We ran LC-ωPBE-D3(BJ)/SMD//B3LYP-D4 on the cleavage of the Si–Ge bond by aqueous OH⁻ in the Si(GeH3)(SiH3)(OH)-GeH3 cluster model of SiGe (3 additional explicit H₂O, etchant at 1 mol L⁻¹, associative reaction path) (remark: this method missed its lab check; no saddle was found, so a constrained structure stands in for it) and found that its Gibbs energy of the second transition state relative to the separated reactants (Si-Ge breaks, 25 °C) is 30.8 kJ/mol.
We ran harmonic transition-state theory on RPBE//rev-vdW-DF2 on the reaction Ru(CH3)Cp(CO)2* → Ru(CH3)(CO)2* + (Cp)* on Ru(0001) precovered with 10.1 H per nm² (lateral cell area: 1.59 nm²) (remark: the search may have missed a lower arrangement of the layer; DFT didn't follow the whole path; may be too fast, as any rise to the separated fragments isn't counted) and found that its log10 of the forward rate constant in s⁻¹ (200 °C) is 4.4, its log10 of the forward rate constant in s⁻¹ (300 °C) is 6.1, its log10 of the forward rate constant in s⁻¹ (400 °C) is 7.4 and its log10 of the reaction probability per collision from the gas (300 °C, if the layer doesn't block it) is -13.3.
We ran a collision-limit estimate on ωB97M-V//PBE0-D3(BJ) on the gas-phase reaction Hf(CF3)(OMe)3 → Hf(OMe)3 + CF3 (remark: not checked against measurements) and found that its log10 of an upper bound on the high-pressure rate constant in s⁻¹ (200 °C) is -18.0, its log10 of an upper bound on the high-pressure rate constant in s⁻¹ (300 °C) is -11.4 and its log10 of an upper bound on the high-pressure rate constant in s⁻¹ (400 °C) is -6.7.
We ran PBEsol on HSE06 geometries on Sc on Hf's site next to Sr on Hf's site in HfZrO4 (Pc) (polar orthorhombic phase, Hf and Zr in alternate (001) planes, charge 0, spin 1/2, about C1 symmetry, nucleus: Sr with 8 O at 2.32 to 3.12 Å, part of the defect, 2.32 Å from the atom with the most spin) (remark: a lower, rearranged state exists) and found that its quadrupole coupling eQVzz/h of ⁸⁷Sr is 52.5 MHz and its net spin on the atom (in its Voronoi cell) is 0.022 electrons.
We ran optB88-vdW//rev-vdW-DF2 on Ir(hfac)(CO)2 adsorbed on Ir(211) precovered with 2.2 Si per nm² (1.82 nm² cell, hfac: hexafluoroacetylacetonate) (remark: the same calculation in rev-vdW-DF2 missed its lab check on clean surfaces) and found that its adsorption energy (negative if bound) is -3.41 eV.
When the etch step CF3I(g) → CF3 (on 1 O) + I (on 2 Zn) (CF3I breaking its C-I bond) on bare wurtzite ZnO(10-10) (1.34 nm² cell) is calculated with r2SCAN+rVV10, the I-C distance at the transition state (a bond that the reaction breaks) is 2.81 Å and the lower bound on the transition state's imaginary frequency is 206 cm-1.
We ran PBEsol on one adsorbed Co atom on an Au(100) substrate (remark: the same calculation in r2SCAN+rVV10 missed its lab check on metal adatoms) and found that its adsorption energy from the free atom (negative if bound) is -4.021 eV.
When Ca replacing Al in YAG garnet (substitutional 16a site bonded to 6 O, mean bond length at the site 1.92 Å, atoms exchanged with the pure elemental phases) is calculated with r2SCAN with HSE06 band edges (remark: not converged with the cell's size; not checked against measurements), the formation energy with Fermi level in mid gap is 2.27 eV and the most stable charge with Fermi level in mid gap is -1 e.
We ran rev-vdW-DF2 on AlHI2 adsorbed on Al-terminated NiAl(100) (remark: this method missed its lab check) and found that its adsorption energy (negative if bound) is -2.92 eV and its formation energy (against Al(s), HI(g) and H2(g)) is -4.35 eV.
We ran r²SCAN on a C–Ca defect pair (C_O–Ca_Al) in α-alumina (#167) (most favourable atomic arrangement for each defect charge) (remark: the supercell may bias an open shell's anisotropy; not checked against measurements) and found that its lowest principal value of the elastic dipole (positive if it expands the crystal) (charge -1, Fermi level at the valence band top) is 17.7 eV, its middle principal value of the elastic dipole (positive if it expands the crystal) (charge -1, Fermi level at the valence band top) is 29.8 eV and its highest principal value of the elastic dipole (positive if it expands the crystal) (charge -1, Fermi level at the valence band top) is 38.3 eV.
When a C atom (bonded to 3 C and Ru; one of 2 alike) of intact adsorbed Ru(EtCp)2 on F-terminated amorphous HfO2 (6.7 F nm⁻²) (areal coverage of 0.84 per square nanometer) is calculated with PBEsol ΔSCF on r2SCAN+rVV10 geometries (remark: not checked against measurements; one small patch, and a learned potential made the glass; the surface is metastable, as it has a lower form), the core-level C 1s binding-energy shift (relative to C bonded to 3 C and Ru in gaseous Ru(EtCp)2) is 0.20 eV.
We ran DD-PBE0 on HSE06 geometries on a Sn–vacancy defect pair (Sn_Ga–V_As) in ZB gallium arsenide (charge +1, spin 1/2, about Cs symmetry, nucleus: Ga with 3 As at 2.48 to 2.50 Å, with the most spin) (remark: this charge is never the stable one) and found that its net spin on the atom (in its Voronoi cell) is 0.346 electrons.